Calculated properties

Compound & Symmetry & Functional & Result \\
\hline
MnPdTe4 & C2/m & r2SCAN+rVV10 & average Bader charge of Mn 0.84 e; average Bader charge of Pd -0.14 e; average Bader charge of Te -0.18 e \\
In4 Pb1 Sr3 & Cmcm & r2SCAN & average Bader charge of Sr 1.34 e; average Bader charge of In -0.63 e; average Bader charge of Pb -1.48 e \\
Au1 Nb1 Ni1 & C2/m & r2SCAN & average Bader charge of Nb 1.15 e; average Bader charge of Ni -0.45 e; average Bader charge of Au -0.70 e \\
Co1 Sc2 Si2 & Pbam & r2SCAN & average Bader charge of Sc 1.47 e; average Bader charge of Co -0.88 e; average Bader charge of Si -1.03 e \\
F3 O3 Rb3 Te1 & R3 & r2SCAN & average Bader charge of Rb 0.90 e; average Bader charge of Te 3.43 e; average Bader charge of O -1.27 e; average Bader charge of F -0.77 e \\
Ag3ZnGa12 & P4/mmm & r2SCAN & average Bader charge of Ag -0.19 e; average Bader charge of Zn 0.12 e; average Bader charge of Ga 0.04 e \\
Ag1 As1 Pd5 & P4/mmm & r2SCAN & average Bader charge of Pd -0.08 e; average Bader charge of Ag 0.11 e; average Bader charge of As 0.28 e \\
Pd1 Sc2 & Pnma & r2SCAN & average Bader charge of Sc 1.40 e; average Bader charge of Pd -2.81 e \\
Hf6 In2 N1 & Fm$\bar{3}$m & r2SCAN & average Bader charge of Hf 0.78 e; average Bader charge of In -1.32 e; average Bader charge of N -2.06 e \\
Fe2 Sc1 & Fd$\bar{3}$m & r2SCAN & average Bader charge of Sc 1.42 e; average Bader charge of Fe -0.71 e \\
Au2 Co1 Ir1 La6 & P2$_1$/c & r2SCAN & average Bader charge of La 1.20 e; average Bader charge of Co -1.59 e; average Bader charge of Ir -1.98 e; average Bader charge of Au -1.82 e \\
Mg1 S3 Y2 & I4/mmm & r2SCAN & average Bader charge of Y 1.70 e; average Bader charge of Mg 1.71 e; average Bader charge of S -1.71 e \\
A15 Mo$_3$Pt & - & r2SCAN & average Bader charge of Mo 0.48 e; average Bader charge of Pt -1.43 e \\
Al2 Mn1 S2 Se2 & C2 & r2SCAN & average Bader charge of Mn 1.20 e; average Bader charge of Al 2.29 e; average Bader charge of Se -1.40 e; average Bader charge of S -1.49 e \\
C$_7$H$_8$FNO$_2$S & P2$_1$/c & r2SCAN+rVV10 & average Bader charge of C 0.08 e; average Bader charge of H 0.15 e; average Bader charge of O -1.40 e; average Bader charge of N -1.41 e; average Bader charge of S 3.11 e; average Bader charge of F -0.69 e \\
Al1 Co6 Ti1 & P4/mmm & r2SCAN & average Bader charge of Ti 1.36 e; average Bader charge of Co -0.55 e; average Bader charge of Al 1.93 e \\